Simulation summary

CH2OH on Cl-precovered Ru(0001) (5.9 Cl/nm²), 1.02 nm² cell by rev-vdW-DF2 → closest C(ads)–Ru(surf) contact 2.14 Å, closest O(ads)–Ru(surf) contact 2.16 Å, adsorbate C–H bond length 1.10 Å, adsorbate C–O bond length 1.47 Å, adsorbate O–H bond length 1.00 Å